Compound  Case  Method  Remark  top of the ALD temperature window over a 50 to 400 °C sweep [°C]
Ru thermal ALD on Ru(10-11) with Ru(acac)2(CO)2 as precursor and NH3 as co-reactant  doses: 10 Pa for 2 s then 100 Pa for 10 s, with 5 s purges, acac: acetylacetonate  a mean-field microkinetic model on r2SCAN+rVV10//rev-vdW-DF2 (worse than guessing on published processes)  this model missed its lab check; the precursor already loosens a ligand as it lands; the model has no sink for the precursor's carbon, so any that stays limits growth; no sign that the precursor is stable  400
thermal ALD of Ir on Ir(111) from Ir(hfac)(CO)2, then NH3  doses: 10 Pa for 2 s then 100 Pa for 10 s, with 5 s purges, hfac: hexafluoroacetylacetonate  a mean-field microkinetic model on rev-vdW-DF2 (worse than guessing on published processes)  this model missed its lab check; the model has no sink for the precursor's carbon, so any that stays limits growth; no sign that the precursor is stable; rests on which adsorbates are assumed to crowd each other; the precursor may go on decomposing, so the real window may end far lower; the film may be impure  400
Mo(PhMe)2/HCOOH thermal ALD process for Mo on Mo(110)  doses: 10 Pa for 2 s then 100 Pa for 10 s, with 5 s purges  a mean-field microkinetic model on rev-vdW-DF2 (worse than guessing on published processes)  this model missed its lab check; the model has no sink for the precursor's carbon, so any that stays limits growth; no sign that the precursor is stable; saturation is unsure, as dense layers rebuild the surface; rests on which adsorbates are assumed to crowd each other; the precursor may go on decomposing, so the real window may end far lower; the film may be impure  400